Computed values

| crystal | space group | functional | remark | ΔE_f [eV atom⁻¹] |
|---|---|---|---|---|
| InAl3N3As | P3m1 | r2SCAN meta-GGA | - | -0.7 |
| hafnium molybdenum boride (HfMoB4) | P6/mmm, #191 | DFT (PBEsol) | - | -0.7 |
| Zn3TeS2 | I2_12_12_1, #24 | TM | doubtful: it includes the strain energy of another functional's geometry | -0.5 |
| gallium aluminum nitride (GaAl4N5) | R3m, #160 | GAM | - | -0.5 |
| titanium platinum tin silicide (Ti4Pt4SnSi3) | I-42m, #121 | SCAN | doubtful: it includes the strain energy of another functional's geometry | -1.2 |
| Ti2RuCu intermetallic | Fm-3m, #225 | DFT-LDA | - | -0.4 |
| GaTlLa4Mg2N2 | I4/mmm, #139 | optPBE-vdW | - | -0.8 |
| Cu2ZnGa2Se5 | Cm | r²SCAN+SOC | doubtful: it includes the strain energy of another functional's geometry | -0.6 |
| rubidium sodium scandium sulfide (RbNaSc2S4) | P-6m2, #187 | PET-OMAD-S (machine-learned potential) | - | -1.8 |
| Ga4Ni4YLaMg2 | C2/m, #12 | HSE06 hybrid DFT | - | -0.5 |
| YZn2Ga2 intermetallic | I4/mmm, #139 | vdW-DF3-opt2 | - | -0.4 |
| ZnCd3S3Te | P3m1, #156 | PET-OMAD-S (machine-learned potential) | - | -0.5 |
| NiCu2Sn2 intermetallic | P-6m2, #187 | r²SCAN-L | - | 0.0 |
| L11 CuPt | - | HSE06 hybrid DFT | - | -0.3 |
| gallium aluminum nitride (GaAlN2) | P3m1, #156 | PET-OMat-S (machine-learned potential) | - | -1.0 |
| HfZr2SnO8 | P-42m | rev-vdW-DF2 | doubtful: it includes the strain energy of another functional's geometry | -3.2 |
| SrAg2Zn intermetallic | R3m, #160 | AM05 | - | -0.2 |
| V2SiO5 | I4_1/amd, #141 | r2SCAN meta-GGA | - | -2.8 |
| TaSrNO2 | Ima2, #46 | DFT-LDA | doubtful: it includes the strain energy of another functional's geometry | -2.8 |
| Hf3TaPd2 | P4mm | PET-OMat-S (machine-learned potential) | - | -0.4 |
| Ga3AlAsSb2P | Pm | DFT (PBEsol) | - | -0.2 |
| Zr2HfS3Se3 | P3m1, #156 | HSE06+D3(BJ) | - | -1.7 |
| barium yttrium gold oxide (Ba2YAuO6) | Fm-3m, #225 | DFT (PBEsol) | - | -2.2 |
| calcium yttrium selenide (CaYSe2) | P4/mmm, #123 | revTPSS | - | -2.0 |